Simulation summary

| Compound | Case | Theory | Remark | Result |
|---|---|---|---|---|
| *Al(CH₃)ClI → *Al(CH₃)I + *Cl on Al₃Ta(110) (Al-terminated) | - | r²SCAN+rVV10//rev-vdW-DF2 | the same calculation in rev-vdW-DF2 missed its lab check; no saddle was found on the path; the top lies below the separated reactants or products | barrier along the proposed path, relative to the adsorbed reactant 0.40 eV; top of the proposed energy profile, with the gas-phase reactant as the zero of energy -1.83 eV |
| reaction O2* → 2 O* on Ru/Si-terminated CsCl-type RuSi(110) | - | r²SCAN+rVV10//rev-vdW-DF2 | the same calculation in rev-vdW-DF2 missed its lab check; it probably has a faster way to split; no saddle was found on the path | barrier along the proposed path, relative to the adsorbed reactant 0.00 eV; top of the proposed energy profile, with the gas-phase reactant as the zero of energy -1.55 eV |
| *O₃ → *O₂ + *O over Rh(211) | - | r²SCAN+rVV10//rev-vdW-DF2 | the same calculation in rev-vdW-DF2 missed its lab check; it probably has a faster way to split; no saddle, as the path falls straight to the products; the slab's lower magnetic state isn't used; the top lies below the separated reactants or products | barrier along the proposed path, relative to the adsorbed reactant -0.17 eV; top of the proposed energy profile, with the gas-phase reactant as the zero of energy -3.54 eV |
| SiI₂OC(CH₃)(CHC(CH₃)(O))(ads) → SiIOC(CH₃)(CHC(CH₃)(O))(ads) + I(ads) on NiSi(111) (Ni/Si-terminated) | - | RPBE//rev-vdW-DF2 | no saddle was found on the path | barrier along the proposed path, relative to the adsorbed reactant 0.21 eV |
| Ir(PF₃)* → Ir* + PF₃* on the Al/Ir-terminated (110) surface of IrAl | - | RPBE//rev-vdW-DF2 | no saddle, as the path falls straight to the products | barrier along the proposed path, relative to the adsorbed reactant 1.23 eV |
| *SiH₂F₂ → *SiHF₂ + *H on Mo₃Si(110) (Si-terminated) | - | optB88-vdW//rev-vdW-DF2 | the same calculation in rev-vdW-DF2 missed its lab check; no saddle was found on the path; the top lies below the separated reactants or products | barrier along the proposed path, relative to the adsorbed reactant 0.22 eV; top of the proposed energy profile, with the gas-phase reactant as the zero of energy -1.12 eV |
| dissociation of adsorbed Mo(CO)₆ to adsorbed Mo(CO)₅ and CO on the Mo(110) surface with NH preadsorbed at a coverage of 4.6 nm⁻² | 1.75 nm² cell | RPBE//rev-vdW-DF2 | no saddle, as the path falls straight to the products | barrier along the proposed path, relative to the adsorbed reactant 0.01 eV; top of the proposed energy profile, with the gas-phase reactant as the zero of energy -1.76 eV |
| the reaction Ru(cyclo[C(CH2CH2)CHCHCHCHCH])(chd)* → Ru(chd)* + cyclo[C(CH2CH2)CHCHCHCHCH]* on Ru(10-15) | chd: 1,3-cyclohexadiene | r²SCAN+rVV10//rev-vdW-DF2 | the same calculation in rev-vdW-DF2 missed its lab check; a bond is so stretched that an adsorbate may be little more than its pieces; no saddle, and the path may rise further | barrier along the proposed path, relative to the adsorbed reactant 0.01 eV |
| the reaction SiH2Br* → SiH2* + Br* on Si-terminated NbSi2(10-12) | - | optB88-vdW//rev-vdW-DF2 | the same calculation in rev-vdW-DF2 missed its lab check; no saddle, as the path falls straight to the products | barrier along the proposed path, relative to the adsorbed reactant 0.10 eV |
| splitting of Al(CH₂CHCH₂)(CH₃)* into Al(CH₃)* + CH₂CHCH₂* on the mixed aluminum/nickel-terminated NiAl(110) surface | - | optB88-vdW//rev-vdW-DF2 | the same calculation in rev-vdW-DF2 missed its lab check; no saddle was found on the path | barrier along the proposed path, relative to the adsorbed reactant 0.35 eV |
| reaction Ti(HN(CH3)2)Cp(NH)* → TiCp(NH)* + HN(CH3)2* on N/Ti-terminated TiN(100) | - | RPBE//rev-vdW-DF2 | no saddle, as the path falls straight to the products | barrier along the proposed path, relative to the adsorbed reactant 0.12 eV |
| decomposition step of surface-bound cyclic C(CH₂CH₃)CH₂CH₂CH₂CH₂ to cyclic C(CH₂CH₃)CH₂CH₂CH₂CH plus adsorbed H on Al/Co-terminated CoAl(110) | - | optB88-vdW//rev-vdW-DF2 | the same calculation in rev-vdW-DF2 missed its lab check; no saddle, as the path falls straight to the products | barrier along the proposed path, relative to the adsorbed reactant 0.13 eV |
| the reaction SiClF2* → SiF2* + Cl* on Si-terminated MnP-type RhSi(011) (axes b < a < c) | - | RPBE//rev-vdW-DF2 | no saddle was found on the path | barrier along the proposed path, relative to the adsorbed reactant 0.00 eV |
| process Mo(NH)Cl₃(a) → Mo(HCl)NCl₂(a) on a β-Mo₂N(001) slab terminated by Mo/N | - | r²SCAN+rVV10//rev-vdW-DF2 | the same calculation in rev-vdW-DF2 missed its lab check; the program warned about an electronic state; no saddle was found on the path | barrier along the proposed path, relative to the adsorbed reactant 2.30 eV |
| SiHI(ads) → SiI(ads) + H(ads) on hexagonal MoSi₂(10-11) (Si termination) | - | optB88-vdW//rev-vdW-DF2 | the same calculation in rev-vdW-DF2 missed its lab check; the surface itself rearranges; no saddle was found on the path | barrier along the proposed path, relative to the adsorbed reactant 0.24 eV |
| fragmentation of adsorbed Al(CH₃)ClF into AlClF and CH₃ adspecies on Al-terminated RuAl(100) | - | r²SCAN+rVV10//rev-vdW-DF2 | the same calculation in rev-vdW-DF2 missed its lab check; no saddle, as the path falls straight to the products | barrier along the proposed path, relative to the adsorbed reactant 1.49 eV; top of the proposed energy profile, with the gas-phase reactant as the zero of energy -1.05 eV |
| *SiH₂I₂ → *SiHI₂ + *H on TaSi₂(10-12) (Si-terminated) | - | r²SCAN+rVV10//rev-vdW-DF2 | the same calculation in rev-vdW-DF2 missed its lab check; it probably has a faster way to split; no saddle was found on the path | barrier along the proposed path, relative to the adsorbed reactant 0.01 eV; top of the proposed energy profile, with the gas-phase reactant as the zero of energy -1.14 eV |
| fragmentation of a C6 chain adsorbed on Si-terminated NiSi₂(111) into surface-bound CCCCC and adsorbed atomic carbon | chain-C6: a chain of bare carbon atoms | rev-vdW-DF2 | this method missed its lab check; the surface itself rearranges; no saddle, and the path may rise further; the top lies below the separated reactants or products | barrier along the proposed path, relative to the adsorbed reactant 1.55 eV |
| Al(CH₃)₂F(ads) → Al(CH₃)F(ads) + CH₃(ads) on W(110) | - | RPBE//rev-vdW-DF2 | a bond is so stretched that an adsorbate may be little more than its pieces; no saddle, as the path falls straight to the products; the top lies below the separated reactants or products | barrier along the proposed path, relative to the adsorbed reactant -0.20 eV |
| the reaction cyclo[CH2CH2CH2CHCH]* → cyclo[CH2CH2CHCHCH]* + H* on Si-terminated PtSi(011) (axes b < a < c) | - | optB88-vdW//rev-vdW-DF2 | the same calculation in rev-vdW-DF2 missed its lab check; no saddle, as the path falls straight to the products | barrier along the proposed path, relative to the adsorbed reactant 1.14 eV; top of the proposed energy profile, with the gas-phase reactant as the zero of energy -0.71 eV |
| the reaction Co(CO)* → Co* + CO* on Co/Si-terminated CoSi(100) | - | optB88-vdW//rev-vdW-DF2 | the same calculation in rev-vdW-DF2 missed its lab check; no saddle, as the path falls straight to the products | barrier along the proposed path, relative to the adsorbed reactant 0.39 eV |
| *IrH(PF₃)₄ → *Ir(PF₃)₄ + *H over Ir(111) | - | RPBE//rev-vdW-DF2 | no saddle, as the path falls straight to the products; further bonds break past the saddle; the reactant is unbound in this method, so this means little | barrier along the proposed path, relative to the adsorbed reactant 0.97 eV |
| TiSi₂(131) surface step SiHF₃(ad) → SiF₃(ad) + H(ad) (Strukturbericht C54, Si/Ti-terminated, cell edges a < b < c) | - | rev-vdW-DF2 | this method missed its lab check; no saddle, as the path falls straight to the products | barrier along the proposed path, relative to the adsorbed reactant 0.07 eV; top of the proposed energy profile, with the gas-phase reactant as the zero of energy -1.20 eV |
| reaction AlCpCl2* → AlCl2* + (Cp)* on Al/Sc-terminated Al3Sc(111) | - | optB88-vdW//rev-vdW-DF2 | the same calculation in rev-vdW-DF2 missed its lab check; the surface itself rearranges; no saddle, as the path falls straight to the products | barrier along the proposed path, relative to the adsorbed reactant 0.07 eV; top of the proposed energy profile, with the gas-phase reactant as the zero of energy -1.97 eV |
| fragmentation of adsorbed Ti(CH₃)Br₃ into TiBr₃ and CH₃ adspecies on Al-terminated Al₃Ti(110) | - | rev-vdW-DF2 | this method missed its lab check; a stray imaginary mode, so a lower structure may lie near; no saddle was found on the path | barrier along the proposed path, relative to the adsorbed reactant 0.54 eV |
| the reaction TaNBr3* → TaNBr2* + Br* on N-terminated ε-TaN(10-11) | - | RPBE//rev-vdW-DF2 | no saddle was found on the path | barrier along the proposed path, relative to the adsorbed reactant 0.00 eV |
| reaction Zn(C2H5)(acac)* → Zn(acac)* + C2H5* on Ni(111) | acac: acetylacetonate | RPBE//rev-vdW-DF2 | no saddle, as the path falls straight to the products; the reactant is unbound in this method, so this means little | barrier along the proposed path, relative to the adsorbed reactant 0.51 eV |
| decomposition of adsorbed Al(acac)Cl into adsorbed AlCl and adsorbed acetylacetonate on RhAl(110) with Al/Rh termination | acac: acetylacetonate | optB88-vdW//rev-vdW-DF2 | the same calculation in rev-vdW-DF2 missed its lab check; no saddle was found on the path | barrier along the proposed path, relative to the adsorbed reactant 0.99 eV |
| I abstraction from SiI₂N(C(CH₃)(NCH₃))(CH₃)* by the Si-terminated IrSi(011) surface (lattice constants b < a < c) to give SiIN(C(CH₃)(NCH₃))(CH₃)* and I* | - | rev-vdW-DF2 | this method missed its lab check; no saddle, as the path falls straight to the products | barrier along the proposed path, relative to the adsorbed reactant 0.07 eV |
| elementary step *Hf(NH)Cl₃ → *Hf(HCl)NCl₂ on the Hf/N-terminated (100) surface of HfN | - | r²SCAN+rVV10//rev-vdW-DF2 | the same calculation in rev-vdW-DF2 missed its lab check; the program warned about an electronic state; probably too high; no saddle, and the path may rise further | barrier along the proposed path, relative to the adsorbed reactant 3.38 eV |